* gas-phase reaction SnMe3(OtBu) → SnMe3 + OtBu: a collision-limit estimate on ωB97M(2)//PBE0-D3(BJ) (remark: not checked against measurements) log10 k_∞ (s⁻¹), upper bound, 200 °C -20.1, log10 k_∞ (s⁻¹), upper bound, 300 °C -13.2, log10 k_∞ (s⁻¹), upper bound, 400 °C -8.4
* gas-phase reaction AlCl2(NiPr2) → AlCl2 + NiPr2: a collision-limit estimate on PBE0-D3(BJ) (remark: not checked against measurements) log10 k_∞ (s⁻¹), upper bound, 200 °C -19.7, log10 k_∞ (s⁻¹), upper bound, 300 °C -12.8, log10 k_∞ (s⁻¹), upper bound, 400 °C -7.9
* gas-phase reaction PMe2(iBu) → PMe2 + iBu: a collision-limit estimate on ωB97M(2)//PBE0-D3(BJ) (remark: not checked against measurements) log10 k_∞ (s⁻¹), upper bound, 200 °C -13.9, log10 k_∞ (s⁻¹), upper bound, 300 °C -7.9, log10 k_∞ (s⁻¹), upper bound, 400 °C -3.8
* gas-phase reaction [Y(NHMe)3]2 → 2 Y(NHMe)3: a collision-limit estimate on PBE0-D3(BJ) (remark: not checked against measurements) log10 k_∞ (s⁻¹), upper bound, 200 °C -7.9, log10 k_∞ (s⁻¹), upper bound, 300 °C -3.1, log10 k_∞ (s⁻¹), upper bound, 400 °C 0.3
* gas-phase reaction [AgI]2 → 2 AgI: a collision-limit estimate on ωB97M(2)//PBE0-D3(BJ) (remark: not checked against measurements) log10 k_∞ (s⁻¹), upper bound, 200 °C -5.2, log10 k_∞ (s⁻¹), upper bound, 300 °C -1.3, log10 k_∞ (s⁻¹), upper bound, 400 °C 1.5
* gas-phase reaction YCp2(NHtBu) → YCp2 + NHtBu: a collision-limit estimate on PBE0-D3(BJ) (remark: not checked against measurements) log10 k_∞ (s⁻¹), upper bound, 200 °C -20.7, log10 k_∞ (s⁻¹), upper bound, 300 °C -13.5, log10 k_∞ (s⁻¹), upper bound, 400 °C -8.5
* gas-phase reaction [GeEt2]2 → 2 GeEt2: a collision-limit estimate on CCSD(T)//PBE0-D3(BJ) (remark: not checked against measurements) log10 k_∞ (s⁻¹), upper bound, 200 °C 0.9, log10 k_∞ (s⁻¹), upper bound, 300 °C 4.2, log10 k_∞ (s⁻¹), upper bound, 400 °C 6.5
* gas-phase reaction GaCl3(AsH3) → GaCl3 + AsH3: a collision-limit estimate on CCSD(T)//PBE0-D3(BJ) (remark: not checked against measurements) log10 k_∞ (s⁻¹), upper bound, 200 °C 11.5, log10 k_∞ (s⁻¹), upper bound, 300 °C 12.5, log10 k_∞ (s⁻¹), upper bound, 400 °C 13.1
* gas-phase reaction CoCl2(tmeda) → CoCl2 + tmeda, tmeda: tetramethylethylenediamine: a collision-limit estimate on ωB97M(2)//PBE0-D3(BJ) (remark: not checked against measurements) log10 k_∞ (s⁻¹), upper bound, 200 °C -6.2, log10 k_∞ (s⁻¹), upper bound, 300 °C -1.9, log10 k_∞ (s⁻¹), upper bound, 400 °C 1.1
* gas-phase reaction CaF2 → CaF + F: a collision-limit estimate on ωB97M(2)//PBE0-D3(BJ) (remark: not checked against measurements) log10 k_∞ (s⁻¹), upper bound, 200 °C -46.9, log10 k_∞ (s⁻¹), upper bound, 300 °C -35.9, log10 k_∞ (s⁻¹), upper bound, 400 °C -28.2
* gas-phase reaction AuF → Au + F: a collision-limit estimate on r2SCAN-D4//PBE0-D3(BJ) (remark: not checked against measurements) log10 k_∞ (s⁻¹), upper bound, 200 °C -18.9, log10 k_∞ (s⁻¹), upper bound, 300 °C -13.0, log10 k_∞ (s⁻¹), upper bound, 400 °C -8.8
* the gas-phase reaction GeCl3(SH) → GeCl3 + SH: a collision-limit estimate on CCSD(T)//PBE0-D3(BJ) (remark: not checked against measurements) log10 k_∞ (s⁻¹), upper bound, 200 °C -16.5, log10 k_∞ (s⁻¹), upper bound, 300 °C -10.5, log10 k_∞ (s⁻¹), upper bound, 400 °C -6.4
* gas-phase reaction SnMeF3 → SnMeF2 + F: a collision-limit estimate on CCSD(T)//PBE0-D3(BJ) (remark: not checked against measurements) log10 k_∞ (s⁻¹), upper bound, 200 °C -35.2, log10 k_∞ (s⁻¹), upper bound, 300 °C -26.0, log10 k_∞ (s⁻¹), upper bound, 400 °C -19.5
* gas-phase reaction TaO(NMe2)3 → TaO(NMe2)2 + NMe2: a collision-limit estimate on r2SCAN-D4//PBE0-D3(BJ) (remark: not checked against measurements) log10 k_∞ (s⁻¹), upper bound, 200 °C -19.2, log10 k_∞ (s⁻¹), upper bound, 300 °C -12.4, log10 k_∞ (s⁻¹), upper bound, 400 °C -7.6
* the gas-phase reaction Fe(CO)4(CNMe) → Fe(CO)4 + CNMe, CNMe: methyl isocyanide: a collision-limit estimate on CCSD(T)//PBE0-D3(BJ) (remark: not checked against measurements; a ground state's spin is unsure; a large T1 diagnostic) log10 k_∞ (s⁻¹), upper bound, 200 °C -4.7, log10 k_∞ (s⁻¹), upper bound, 300 °C -0.5, log10 k_∞ (s⁻¹), upper bound, 400 °C 2.4
* the gas-phase reaction AlH(NMe2)2 → AlH(NMe2) + NMe2: a collision-limit estimate on ωB97M(2)//PBE0-D3(BJ) (remark: not checked against measurements) log10 k_∞ (s⁻¹), upper bound, 200 °C -22.9, log10 k_∞ (s⁻¹), upper bound, 300 °C -15.5, log10 k_∞ (s⁻¹), upper bound, 400 °C -10.3
* gas-phase reaction Zr(allyl)(NMe2)3 → Zr(NMe2)3 + allyl: a collision-limit estimate on PBE0-D3(BJ) (remark: not checked against measurements) log10 k_∞ (s⁻¹), upper bound, 200 °C -9.4, log10 k_∞ (s⁻¹), upper bound, 300 °C -4.5, log10 k_∞ (s⁻¹), upper bound, 400 °C -1.1
* gas-phase reaction SnH2Me2 → SnHMe2 + H: a collision-limit estimate on CCSD(T)//PBE0-D3(BJ) (remark: not checked against measurements) log10 k_∞ (s⁻¹), upper bound, 200 °C -18.5, log10 k_∞ (s⁻¹), upper bound, 300 °C -12.3, log10 k_∞ (s⁻¹), upper bound, 400 °C -8.0
* gas-phase reaction Hf(NMe2)3(hfac) → Hf(NMe2)3 + hfac, hfac: hexafluoroacetylacetonato: a collision-limit estimate on PBE0-D3(BJ) (remark: not checked against measurements) log10 k_∞ (s⁻¹), upper bound, 200 °C -37.5, log10 k_∞ (s⁻¹), upper bound, 300 °C -27.2, log10 k_∞ (s⁻¹), upper bound, 400 °C -20.0
* gas-phase reaction ZrCp2(OiPr)2 → ZrCp2(OiPr) + OiPr: a collision-limit estimate on ωB97M(2)//PBE0-D3(BJ) (remark: not checked against measurements) log10 k_∞ (s⁻¹), upper bound, 200 °C -24.3, log10 k_∞ (s⁻¹), upper bound, 300 °C -16.4, log10 k_∞ (s⁻¹), upper bound, 400 °C -10.8
* gas-phase reaction Cu(hfac)(thf) → Cu(hfac) + THF, hfac: hexafluoroacetylacetonato, thf: tetrahydrofuran: a collision-limit estimate on ωB97M-V//PBE0-D3(BJ) (remark: not checked against measurements) log10 k_∞ (s⁻¹), upper bound, 200 °C 6.6, log10 k_∞ (s⁻¹), upper bound, 300 °C 8.6, log10 k_∞ (s⁻¹), upper bound, 400 °C 10.1
* the gas-phase reaction SiH3I → SiH2I + H: a collision-limit estimate on PBE0-D3(BJ) (remark: not checked against measurements) log10 k_∞ (s⁻¹), upper bound, 200 °C -22.0, log10 k_∞ (s⁻¹), upper bound, 300 °C -15.1, log10 k_∞ (s⁻¹), upper bound, 400 °C -10.3
* gas-phase reaction WO(OH)4 → WO(OH)3 + OH: a collision-limit estimate on ωB97M(2)//PBE0-D3(BJ) (remark: not checked against measurements) log10 k_∞ (s⁻¹), upper bound, 200 °C -25.4, log10 k_∞ (s⁻¹), upper bound, 300 °C -17.8, log10 k_∞ (s⁻¹), upper bound, 400 °C -12.4
* gas-phase reaction SiI3 → SiI2 + I: a collision-limit estimate on PBE0-D3(BJ) (remark: not checked against measurements) log10 k_∞ (s⁻¹), upper bound, 200 °C -2.3, log10 k_∞ (s⁻¹), upper bound, 300 °C 1.0, log10 k_∞ (s⁻¹), upper bound, 400 °C 3.3